First-principles data

crystal  symmetry  system  theory  remark  Bader charge of the Ce atom in charge state +1 [e]  Bader charge of the Ce atom in charge state 0 [e]  Bader charge of the Ce atom in charge state -2 [e]
Al<sub>7</sub>BN<sub>8</sub>  Cm  Ce<sub>B</sub> defect, an ordered alloy  r²SCAN  may be far off, from a poor partition  2.06  1.81  1.77